Calculated properties

[PET-OMat-S+D3(BJ) (machine-learned potential)] monoclinic Mg₄W₃TeO₁₆ (space group C2): bulk modulus = 139 GPa
[DFT (r2SCAN)] monoclinic Hg₈Zn₄Se₆TeS₅ (space group Cm): calculated energy band gap = 0.00 eV
[DFT-PBEsol] tetragonal Sc₂Cu₂In (space group P4/mbm): calculated energy band gap = 0.00 eV
[r²SCAN+rVV10] rhombohedral Ni₂CuAl₄ (112̄0) surface (space group R3m), 4.1 Å film: γ_surf = 1.71 J m-2
[DFT-PBEsol] rhombohedral Al₇P₂As₃Sb₂ (space group R3m), neutral Al vacancy defect (site 4 of 7), 56-atom cell (remark: doubtful: the moment doesn't fit the electron count, so bands are partly filled on this k-mesh): calculated largest spacing between adjacent energy levels near the Fermi level = 0.541 eV, calculated gap between the highest occupied and lowest unoccupied levels = 0.000 eV
[SevenNet-0 (machine-learned potential)] tetragonal Cs₂RuO₂Cl₄ (1 0 1) surface (space group I4/mmm), 11.6 Å film: γ_surf = 0.05 J m-2
[vdW-DF-C09] tetragonal Ba₃CaMg₂ (space group P4/mmm): density of electronic states g(E) within roughly 0.4 eV on either side of the Fermi level = 1.025 states/eV per atom
[DFT (LDA)] tetragonal Ca₄PdAg (space group P4/mcc), Ni substituting for Pd, 1 in 4: density of electronic states g(E) within roughly 0.4 eV on either side of the Fermi level = 0.718 states/eV per atom
[BEEF-vdW] monoclinic Nb₄Co₃Ni₃Al₂ (space group Pm) (remark: doubtful: the cell and its end members may not have kept one structure): ΔH_mix relative to Nb₂Co₃Al (P63/mmc) and Nb₂Ni₃Al (P63/mmc) = -5.966 meV per atom
[DFT-PBEsol] monoclinic CsSnSb (0 1 0) surface (space group C2/m), 8.9 Å film: valence band maximum below the vacuum level = 3.56 eV
[PET-MAD-S 1.6 (machine-learned potential)] hexagonal Cs₂AgAuTe₂ (space group P6̄m2) (remark: without LO-TO splitting): highest phonon wavenumber at q = 0 (without LO–TO splitting) = 136 cm⁻¹
[r²SCAN+D3(BJ)] cristobalite-type GeO₂ (0 0 1) surface (space group P4₁2₁2), 7.2 Å film (remark: doubtful: it includes the strain energy of another functional's geometry): γ_surf = 1.78 J m-2
[DFT (r2SCAN)] orthorhombic WCrO₄ (0 1 0) surface (space group Cmmm), 13.4 Å film (remark: not the ground state): γ_surf = 0.96 J m-2
[r²SCAN+SOC] trigonal Rh₂Pt (space group P3̄m1), Al substituting for Pt, 1 in 9 (remark: doubtful: it includes the strain energy of another functional's geometry): ΔE_sub = -2.50 eV
[SevenNet-0 (machine-learned potential)] Hf3Nb4C2N5 (space group P1), O substituting for N (site 3 of 5), 1 in 10: ΔE_sub = -1.42 eV
[DFT-PBEsol] orthorhombic Mg₅Pt₆Al (0 0 1) surface (space group Immm), 12.4 Å film: γ_surf = 1.59 J m-2
[r²SCAN+D3(BJ)-ATM] tetragonal Ca₂Mg₅Y (space group I4/mmm): density of electronic states g(E) within roughly 0.2 eV on either side of the Fermi level = 0.677 states/eV per atom
[hybrid DFT (HSE06)] cubic RuSeTe (space group P2₁3), neutral Ru antisite on the Te site, 24-atom cell: calculated largest spacing between adjacent energy levels near the Fermi level = 1.173 eV, calculated gap between the highest occupied and lowest unoccupied levels = 1.173 eV, net μ_spin per cell = 2 μ_B, maximum atom-resolved spin moment = 1.488 μ_B
[DFT (r2SCAN)] tetragonal Ti₃Ru (1 1 0) surface (space group P4/mmm), 8.6 Å film: density of electronic states g(E) within roughly 0.2 eV on either side of the Fermi level = 0.848 states/eV per atom
[DFT-PBEsol] tetragonal Ca₂Ir₄ZnGe₃ (space group P4̄m2), neutral Ir vacancy defect (site 3 of 3), 30-atom cell: density of electronic states g(E) within roughly 0.4 eV on either side of the Fermi level = 0.393 states/eV per atom
[DFT (r2SCAN)] In₄AlGa₃S₆Se₂, freestanding sheet: E_f = -0.74 eV/atom
[hybrid DFT (HSE06)] orthorhombic CsLi₂Sb (1 0 0) surface (space group Pmmn), 4.8 Å film: γ_surf = 0.35 J m-2
[SevenNet-l3i5 (machine-learned potential)] Co3Ni (space group R-3m): E_f = -0.04 eV/atom
[GW (G0W0@r²SCAN)] Pb4Zr3TiO12 (space group Cm), S substituting for O (site 2 of 7), 8.33% S: calculated largest spacing between adjacent energy levels near the Fermi level = 3.158 eV, calculated gap between the highest occupied and lowest unoccupied levels = 3.158 eV
[hybrid DFT (HSE06)] monoclinic Sn₂HfF₈ (space group C2/m), freestanding sheet, 1 layer (remark: doubtful: it includes the strain energy of another functional's geometry): E_f = -3.06 eV/atom
[hybrid DFT (HSE06)] trigonal PtCu₂Al₂ (112̄0) surface (space group P3m1), 8.1 Å film (remark: doubtful: it includes the strain energy of another functional's geometry): γ_surf = 1.42 J m-2
[HSE12] TiTa3Nb2C3 (space group P3m1), Mo substituting for Ta (site 1 of 3), 1 in 12: density of electronic states g(E) within roughly 0.4 eV on either side of the Fermi level = 0.272 states/eV per atom
[hybrid DFT (HSE06)] tetragonal TaPtZn₂ (1 1 0) surface (space group P4mm), 8.0 Å film (remark: doubtful: it includes the strain energy of another functional's geometry): γ_surf = 1.80 J m-2
[r²SCAN+rVV10] 1T-PtS₂, Fe substituting for Pt, 1 in 9: cell length a = 3.541 Å, c lattice constant = 5.016 Å, average bond length at the dopant site (6 nearest neighbors) = 2.305 Å, atomic volume change ΔΩ/Ω0 = -4.108 %
[PET-OMAD-S (machine-learned potential)] tetragonal MgSc₂Zn (1 1 0) surface (space group P4mm), 11.1 Å film: γ_surf = 1.07 J m-2
[optB88-vdW] triclinic AuBi₂F₁₂ (space group P1̄), freestanding sheet, 1 layer: electron work function = 9.86 eV
[WC] W4B3 (space group C2/m), (110) surface, 11.8 Å film: density of electronic states g(E) within roughly 0.2 eV on either side of the Fermi level = 0.482 states/eV per atom